First-principles data

## MAB phase Mn2AlB2
r²SCAN results
D_calc: 5.49 g/cm^3
energy above the convex hull of competing phases: -12 meV per atom
cohesive energy (E_coh): 4.88 eV atom⁻¹
density of states at the Fermi level: 0.36 per eV per atom

## Fe4Co5 (I4/mmm)
GGA-PBEsol results
volume per atom: 10.9 Å^3/atom

## Bi2WO6 (Pca21)
HSE results
theoretical band gap: 3.37 eV

## ScSn3 (Pm-3m), no spin
r2SCAN+rVV10 results
theoretical band gap: 0.00 eV

## BaBiO(BO3) (Pnma)
r2SCAN+rVV10 results
formation enthalpy: -2.45 eV atom⁻¹

## InSnSb (P3m1)
r2SCAN+rVV10 results
volume per atom: 28.8 Å^3/atom

## Ca2AsI(10-14) surface (R-3m)
r2SCAN+rVV10 results
E_surf: 0.53 J m-2

## Bi12CuIn3O28 (C2)
r²SCAN results
volume per atom: 14.4 Å^3/atom

## Ni2FeO4(311) surface (Fd-3m)
r²SCAN results
E_surf: 1.46 J m-2

## Ag2HgSnSe3S (Cm)
HSE results
theoretical minimum vertical gap between the valence and conduction bands: 0.60 eV

## CaPd2As2 (I4/mmm), neutral Vac_Ca defect
r²SCAN results
M_tot(with vacancy) − M_tot(pristine): 0.00 μB

## HfSb (P213)
r2SCAN+rVV10 results
volume per atom: 21.8 Å^3/atom

## Bi2MgSnO6 (R3)
r²SCAN results
interband spacing to the next-higher band at the electron band edge: 1.28 eV
minimum splitting between the top two valence bands near the VBM: 0.13 eV
minimum eigenvalue of the hole effective-mass tensor: 3.22 m₀
effective hole mass m_h* along the direction of largest mass: 3.40 m₀
depth of the highest opposite-spin valence state below the valence band maximum: 0.00 eV
vertical energy spacing from the valence band edge to the next band below: 0.14 eV

## ScAsTe(210) surface (Pnma)
r2SCAN+rVV10 results
E_surf: 0.86 J m-2

## CaP3 (C2/m), start: r²SCAN
GW (G0W0 from r2SCAN) results
theoretical band gap: 0.86 eV

## Li8CrO6 (P63cm)
r²SCAN results
theoretical band gap: 2.20 eV

## Sb2POF13 (P21/c), neutral Vac_Sb defect
r2SCAN+rVV10 results
M_tot(with vacancy) − M_tot(pristine): 1 μB

## Sc5Ge2Sb2 (Cmce)
r2SCAN+rVV10 results
D_calc: 5.20 g/cm^3
energy above the convex hull of competing phases: -21 meV per atom
cohesive energy (E_coh): 4.91 eV atom⁻¹
density of states at the Fermi level: 0.76 per eV per atom

## SrNiSn3(112) surface (I4mm)
RPBE results
remark: on the Ni side of (112), C next to Ni and Sr, O to Ni, Sn and Sr
dissociative chemisorption energy of CO2 with fragments on neighbouring sites at the RPBE level: -0.28 eV

## Na2ICl (R-3m), (10-17) surface
r2SCAN+rVV10 results
E_surf: 0.29 J m-2

## NaY4Se5 (Immm)
r²SCAN results
theoretical band gap: 0.00 eV

## CoGa14AlO24 (P1)
r²SCAN results
bulk modulus: 185 GPa

## BaNi2Ge (Pmmn)
r²SCAN results
formation enthalpy: -0.39 eV atom⁻¹

## Ba2NbS4 (I4/mmm)
r²SCAN results
magnetic moment per atom: 0.00 Bohr magnetons per atom

## khatyrkite (CuAl2), C_i defect
r²SCAN results
relaxation volume of one C interstitial: 7.6 Å^3
change in the cell's net magnetic moment due to a single carbon interstitial: 0.00 μB

## Cu5O2(PO4)2 (P-1), (001) surface
r²SCAN results
remark: on (001), next to Cu and O
dissociation barrier of adsorbed H2 (r2SCAN): 0.97 eV
final-state energy for H2 dissociation onto adjacent sites (r2SCAN): 0.56 eV
energy of the H2 dissociation transition state with the r2SCAN functional: 0.85 eV

## DyCuAl3 (I4mm)
revTPSS results
formation enthalpy: -0.42 eV atom⁻¹

## PdTiTe2 (P-3m1)
r2SCAN+rVV10 results
remark: the magnetic order is undecided
largest site-resolved magnetic moment: 0.33 μB
volume magnetization μ_0M: 0.00 T
absolute spin polarisation at the Fermi level: 0.00 %
energy of the lowest non-ferromagnetic order relative to the ferromagnetic state: -2 meV per magnetic atom

## Li2TiO3 (C2/c)
HSE results
volume per atom: 8.6 Å^3/atom

## ScGe(210) surface (Pnma)
r²SCAN results
work function Φ: 4.21 eV

## Mn3Ni5 (Cmmm)
r²SCAN results
lowest antisite pair formation energy: 0.06 eV

## D023 MnPd3(114) surface (I4/mmm)
r²SCAN results
E_surf: 1.51 J m-2